Crystal; Symmetry; Case; Functional; Remark; Result; measured
calcium selenite (CaSeO3); P21/c; -0.75% (010) biaxial strain; r2SCAN; -; "E(ε) − E(0) 0.889 meV atom⁻¹; average in-plane normal stress (+ tensile, − compressive) -0.986 GPa"; -
Zn2Mg2S2TeSe; Pm; using the Mg2Cd2S2TeSe cell parameters; HSE06; -; "theoretical minimum direct energy gap 1.868 eV; median photon energy hν for optical transitions 6.465 eV"; -
Au4Ge; P4/nbm; -; r2SCAN; -; theoretical bandgap energy 0.00 eV; -
UNa4O5; I4/m; +2.25% [001] uniaxial strain, lateral dimensions fixed; PET-OMat-S (machine-learned potential); -; "E(ε) − E(0) 3.227 meV atom⁻¹; applied uniaxial stress (σ > 0 for tension) 3.185 GPa"; -
Sn2NiAuCu; P3m1; -; LDA; -; "elastic constant C33 240.9 GPa; elastic constant C44 32.49 GPa; Poisson's ratio (Hill) 0.363; polycrystalline longitudinal elastic wave velocity v_l 4.050 km/s; transverse elastic wave velocity in the polycrystal 1.880 km/s; elastic Debye temperature θ_D 246.0 K"; -
CdAlHg6Ca8; Cmmm; -; SevenNet-l3i5 (machine-learned potential); -; mean atomic volume 27.4 Å³/atom; -
PbIn2Ni5; I4/mmm; -; PBEsol; -; formation enthalpy 0.06 eV/atom; -
IrSnSr2O6; C2/m; -; PBEsol; -; formation enthalpy -1.96 eV/atom; -
LaFeO3; Imma; -0.8% biaxial strain in the (001) plane; HSE06; -; magnetization M 1.00 Bohr magnetons per atom; unstrained LaFeO3 (orthorhombic perovskite, Pnma): saturation moment per atom = 0.0088 μB (single crystal, in a saturating field, weak ferromagnetic moment of canted antiferromagnet, bulk)
CdCu2SiSSe3; Cm; -; PET-OMat-S (machine-learned potential); -; "Hill shear modulus 24.62 GPa; Young's modulus E in the Hill approximation 65.34 GPa; Poisson's ratio (Hill) 0.327; polycrystalline longitudinal elastic wave velocity v_l 4.357 km/s; transverse elastic wave velocity in the polycrystal 2.210 km/s; elastic Debye temperature θ_D 262.8 K"; -
SrLi2Se2; P-3m1; -; WC; -; mean atomic volume 22.6 Å³/atom; -
GaAu4Ca5; P4/mmm; using the Ca5Au4Mg cell parameters; rSCAN; -; theoretical bandgap energy 0.00 eV; -
FeNaAs2O6; R3; -; HSE06; not the ground state; formation enthalpy -1.42 eV/atom; -
Y5As4Te; Immm; using the Sc5As4Te cell parameters; BEEF-vdW; -; density of electronic states g(E) within roughly 0.2 eV on either side of the Fermi level 0.165 states/eV per atom; -
L12 Pd3Ti; -; -; PBEsol; -; "density of electronic states g(E) within roughly 0.2 eV on either side of the Fermi level 0.557 states/eV per atom; ⟨v_F⟩ 2.074 10⁵ m/s; Hill shear modulus 102.4 GPa; Young's modulus E in the Hill approximation 264.0 GPa; elastic constant C11 307.3 GPa; elastic constant C12 159.0 GPa"; -
Pd9FeTi2; P4/mmm; +4.5% [001]/[100] shear strain; MS-PBEl; -; magnetization M 0.38 Bohr magnetons per atom; -
Sn3Zr2SSe9; P3m1; -; LDA; -; theoretical bandgap energy 0.23 eV; -
Ta4ReSe10; Cm; -; r²SCAN+rVV10; -; formation enthalpy -0.85 eV/atom; -
Ni2Pt2CoMo3; Pmmm; -; PET-OMat-S (machine-learned potential); -; formation enthalpy -0.11 eV/atom; -
SiSn; F-43m; -; r2SCAN; -; theoretical bandgap energy 0.77 eV; -
SnPt3; Pmmn; using the Ni3Sn cell parameters; r2SCAN; -; "mean nearest-neighbour (NN) spacing 2.574 angstrom; average distance from the Pt site to its 12 nearest neighbors 2.610 angstrom"; -
GeSi4C4Sn; Cm; -; PET-MAD-S 1.6 (machine-learned potential); -; "Hill shear modulus 119.0 GPa; Young's modulus E in the Hill approximation 286.9 GPa; Poisson's ratio (Hill) 0.206; Vickers hardness (empirical model) 17.96 GPa; polycrystalline longitudinal elastic wave velocity v_l 8.440 km/s; transverse elastic wave velocity in the polycrystal 5.138 km/s"; -
BiLiSi2O6; R3; -; CHGNet 0.3.0 (machine-learned potential); -; bulk modulus 177 GPa; -
HgCu2GeSe3Te; Cm; -; PBEsol; -; mean atomic volume 24.1 Å³/atom; -